DFT results

Formula, Space group, System, Functional, Remark, Lowest optical phonon at the zone centre (negative if imaginary) [cm⁻¹]
beta-AuTi₃, -, (001)-plane biaxial strain: +1.6%, GGA-PBEsol, -, 102.4
WPI, -, "ultrathin sheet, +1.5% in-plane biaxial strain", MACE-MPA-0 (machine-learned potential), -, 92.58
Cs₂SbNbO₆, P4/mmm, -, GGA-PBE, -, -366.4
GaBAsSb, Pmm2, -, GGA-PBEsol, -, 62.99
hexagonal close-packed Tl, -, (0001)-plane biaxial strain: -1%, GGA-PBEsol, "doubtful: the k-mesh, or the interpolation on it, may be too coarse", 30.83
ScMgTe₂I, P2/m, -, PET-OMAD-S (machine-learned potential), -, -133.2
RuPb₂O₄, I4/mmm, -, SevenNet-l3i5 (machine-learned potential), -, -68.38
IrO2, Pa-3, +1% biaxial strain in the (111) plane, PET-OMat-S (machine-learned potential), -, 181.4
ordered Sc₀.₈In₀.₂N, R-3m, -, PET-OMAD-S (machine-learned potential), -, 99.73
BN, Fmm2, "+2.4% biaxial strain parallel to (010), zero out-of-plane strain", LDA, -, 741.8
CrSBr, Pmmn, -, vdW-DF-cx, -, 70.88
hcp Re, P63/mmc, +1% biaxial strain in the (11-20) plane, GGA-PBE, -, 46.34
Sc2PtLi, Fm-3m, on the lattice of Sc2PtGa, PET-OMAD-S (machine-learned potential), -, 140.3
Al3As2Sb, I-4m2, -, GGA-PBEsol, -, 67.27
SnSi₅C₆, P3m1, -, GFN1-xTB (tight binding), -, 79.39
HfTe3, -, sheet, r²SCAN, "doubtful: the k-mesh, or the interpolation on it, may be too coarse", -109.1
Al₇Co, Pmmm, -, MACE-MPA-0 (machine-learned potential), -, 69.96
GeSSe, -, "ultrathin sheet, uniaxial strain of -2.4% in the sheet plane, transverse to the shortest primitive vector", LDA, -, 124.9
rhombohedral Sb₂Se₃, R-3m, -, LDA, -, 57.52
wurtzite CdSe, P63mc, +1.6% biaxial strain in the (11-20) plane, PBE+D3(BJ), -, 29.24
CaAl2ZrSe6, I-42m, -, SevenNet-0 (machine-learned potential), -, -124.5
SnWSe₄, P-6m2, -, rev-vdW-DF2, -, 20.94
Cu2O, Pn-3m, -, WC, -, 53.34
SnTe, -, ultrathin sheet, SevenNet-0 (machine-learned potential), doubtful, 25.08
Hg₃Cu₃P₄, P-43m, -, PET-OMAD-S (machine-learned potential), -, -84.73
RuZr2NbN4, Cmmm, -, PET-MAD-S 1.6 (machine-learned potential), -, -143.2
AgCu2Br3, I-4m2, -, PET-OMat-S (machine-learned potential), -, 27.19
ordered AlAs₀.₅Sb₀.₅, P-4m2, -, LDA, -, 74.22
Al2CO, P-6m2, at 3 GPa, SevenNet-0+D3(BJ) (machine-learned potential), -, 276.7
AlBNP, P-6m2, (0001)-plane biaxial strain: +1.5%, PBE+D3(BJ), -, 51.51
In2PAs, P-4m2, +4.5% shear strain between [001] and [100], GGA-PBEsol, -, 55.57
ordered Hf₀.₅Zr₀.₅S₂, -, "ultrathin sheet, ε = +2.4% along the shortest lattice translation, zero transverse strain", MACE-MPA-0 (machine-learned potential), -, 49.78